Compound; Symmetry; System; Functional; Remark; Result
monoclinic Co1 Fe2 Ni3 Pd2; C2/m, no. 12; biaxially strained by -0.8% in the (010) plane; PBEsol; doubtful; (010) out-of-plane strain 0.515 %
K2WAgF6; Fm-3m; -; PBEsol; -; average volume per atom 17 Å³ per atom